Computed values

Crystal & Space group & Case & Method & d$_{min}$(He-Hf) [Å] & d$_{min}$(He-N) [Å] & He offset from the closest perfect-lattice N position (a vacancy) [Å] \\
\hline
HfN & Fm-3m & He trapped at a vacancy of N, He next to 3 Hf and 3 N & r²SCAN & 1.97 & 2.30 & 1.21 \\